Calculated properties

Ba<sub>2</sub>ZnMoO<sub>6</sub> (space group Fm-3m) was studied in a calculation of effective masses (r2SCAN on HSE06's structure, without spin-orbit coupling), where its hole mass in the lightest direction equals 1.03 mₑ, its hole mass in the heaviest direction equals 1.03 mₑ, its holes' distance to the next band at their edge equals 0.36 eV, its electrons' least distance to the next band, among the states near their edge equals 0.66 eV, its holes' least distance to the next band, among the states near their edge equals 0.00 eV and its distance from the electrons' edge to the other spin's equals 0.00 eV.
Bi3O2S2Cl (space group I4mm) was studied in r2SCAN+D4, where its hole mass in the lightest direction equals 0.10 mₑ and its holes' distance to the next band at their edge equals 0.72 eV.
Within a calculation of effective masses (r2SCAN on HSE06's structure, without spin-orbit coupling), CaCN<sub>2</sub> (space group R-3m) is found to have a hole mass in the lightest direction of 0.60 mₑ, a hole mass in the heaviest direction of 1.72 mₑ, a holes' distance to the next band at their edge of 0.00 eV, a least vertical distance from the electrons' band to the next, near its edge, in r2SCAN of 2.46 eV and a holes' least distance to the next band, among the states near their edge of 0.00 eV.
CuGa<sub>2</sub>Ge<sub>2</sub>P<sub>5</sub> (space group C2) was studied in r2SCAN, where its hole mass in the lightest direction equals 0.15 mₑ, its hole mass in the heaviest direction equals 1.97 mₑ, its density-of-states mass of the holes equals 0.55 mₑ, its holes' distance to the next band at their edge equals 0.13 eV, its holes' least distance to the next band, among the states near their edge equals 0.08 eV and its distance from the holes' edge to the other spin's equals 0.00 eV.